DFT results

With HSE06, we obtain for F on O's site in a stack of monoclinic HfO2(010) between TiN(001) electrodes with 3.7 more O per nm² (2.0 Å from the electrode's outer plane at interface 1, at a site bonded to 2 Hf + 1 Ti, 9.4×10¹³ per cm²) (remark: one site in one model; only its sign was checked against measurements) a shift of the electron barrier (positive if the effective work function rises) of -0.14 eV.
With LAK, we obtain for La in place of Hf in the TiN(111)/Hf0.5Zr0.5O2 (orthorhombic)/TiN(111) heterostructure with a surplus of 5.6 O per nm² (2.8 Å from the outer electrode plane, interface 1, nearest neighbours 7 O, 6.3×10¹³ per cm²) (remark: one site in one model; the oxide holds a little charge at the Fermi level; only its sign was checked against measurements) a shift of the electron barrier (positive if the effective work function rises) of 0.10 eV.
Calculations on interstitial H in a stack of amorphous HfO2 between TaN(001) electrodes with 4.8 extra O per nm² (interface 1, 3.2 Å on the electrode side, density per area 8.0×10¹³ cm⁻²) with LAK (remark: one site in one model; includes a wider rearrangement of the stack; only its sign was checked against measurements) yield a shift of the electron barrier (positive if the effective work function rises) of 0.03 eV.
Calculations on interstitial H in a stack of monoclinic HfO2(010) between W(110) electrodes with 5.6 more O per nm² (interface 1, 3.3 Å on the electrode side, density per area 9.4×10¹³ cm⁻²) with PBEsol (remark: one site in one model; only its sign was checked against measurements) yield a shift of the electron barrier (positive if the effective work function rises) of 0.00 eV.